{"formula": "AuBiH₄", "sg": "Cmmm, no. 65", "case": "at p = 4 GPa", "xc": "rev-vdW-DF2", "density of electronic states g(E) within roughly 0.2 eV on either side of the Fermi level [states/eV per atom]": 0.232}
{"formula": "ordered Al₀.₇₅In₀.₂₅P", "sg": "P-43m, no. 215", "case": "(001) in-plane biaxial strain of -0.5%", "xc": "DFT (PBEsol)", "conduction-band effective mass [m0]": 0.47}